DFT results

RPBE run on boundary diffusion of Co in hcp Ru along the (10-12)[1-210] symmetric tilt boundary (remark: the same calculation in r2SCAN missed its lab check; may depend on the cell's width) finished: activation energy for migration of the Co interstitial or interstitialcy along [10-1-1] = 2.40 eV